With HSE06 + SOC, we obtain for Bi<sub>3</sub>InTe<sub>6</sub> in #160 an intrinsic carrier concentration n<sub>i</sub> at T = 300 K of 2.7e+18 cm⁻³, an intrinsic carrier concentration n<sub>i</sub> at T = 600 K of 9.5e+18 cm⁻³ and an intrinsic carrier concentration n<sub>i</sub> at T = 900 K of 2.4e+19 cm⁻³.

With r²SCAN, we obtain for BaNb<sub>7</sub>O<sub>9</sub> in #123 an electron–phonon mass-enhancement parameter λ of 0.30, a proportion of the total e-ph coupling strength λ carried by the three lowest-lying branches of 2 %, a superconducting critical temperature T<sub>c</sub> of 0.00 K, an anisotropic superconducting transition temperature of 0.14 K, a Sommerfeld constant γ including the electron-phonon factor (1 + λ) of 11 mJ/(K² mol of formula units) and a Fermi-level density of states g(E<sub>F</sub>) summed over spin of 0.20 per eV per atom.

Calculations on Sr<sub>2</sub>InGaS<sub>5</sub> in #36 (at 300 K) with r²SCAN yield a 50% quantile of the κ<sub>L</sub>-weighted phonon frequency distribution for a 100 nm grain size of 52 cm-1 and a 90% quantile of the κ<sub>L</sub>-weighted phonon frequency distribution for a 100 nm grain size of 175 cm-1.

With r²SCAN + SOC, we obtain for electrons in beta-GaS in P63/mmc a Seebeck coefficient at 300 K and a carrier concentration of 1e+18 cm⁻³ of -606 μV/K, a Seebeck coefficient at 300 K and a carrier concentration of 1e+19 cm⁻³ of -408 μV/K, a Seebeck coefficient at 300 K and a carrier concentration of 1e+20 cm⁻³ of -217 μV/K and a Seebeck coefficient at 300 K and a carrier concentration of 1e+21 cm⁻³ of -55 μV/K.

Calculations on AgBi<sub>2</sub>S<sub>3</sub>Cl in #11 with r²SCAN yield an rms displacement of S along the a axis at 298 K of 0.124 angstrom, a root mean square displacement (RMSD) of S along the crystallographic b axis at 298 K of 0.109 angstrom, a 298 K rms displacement ⟨u_c²⟩^(1/2) of sulfur atoms of 0.116 angstrom, an rms displacement of Cl along the a axis at 298 K of 0.145 angstrom, a root mean square displacement (RMSD) of Cl along the crystallographic b axis at 298 K of 0.129 angstrom and a 298 K rms displacement ⟨u_c²⟩^(1/2) of chlorine atoms of 0.134 angstrom.

Calculations on Sc<sub>2</sub>PdCuGa<sub>4</sub> in #38 with r²SCAN yield a phonon energy ħω below which 50% of the resistivity ρ(77 K) arises of 14 meV.

Calculations on AgCuTiTe<sub>3</sub> in #12 with HSE06 + SOC yield an intrinsic conductivity per unit relaxation time (σ/τ) along the best-conducting principal axis at T = 300 K of 0.00093 ×10¹⁸ per Ω m s, an intrinsic conductivity per unit relaxation time (σ/τ) along the best-conducting principal axis at T = 600 K of 0.17 ×10¹⁸ per Ω m s, an intrinsic conductivity per unit relaxation time (σ/τ) along the best-conducting principal axis at T = 900 K of 1.2 ×10¹⁸ per Ω m s, an undoped σ/τ along the second-best conducting axis at 300 K of 0.00060 ×10¹⁸ per Ω m s, an undoped σ/τ along the second-best conducting axis at 600 K of 0.12 ×10¹⁸ per Ω m s and an undoped σ/τ along the second-best conducting axis at 900 K of 0.76 ×10¹⁸ per Ω m s.

Calculations on Ba<sub>2</sub>GaNbO<sub>6</sub> in #225 with r²SCAN yield a dω_max/dP of 6.6 cm-1/GPa, a mode Grüneisen parameter γ(ω<sub>max</sub>) of 1.46, a lowest mode Grüneisen constant from 50 cm-1 upwards of 0.76 and a bulk modulus B of 169 GPa.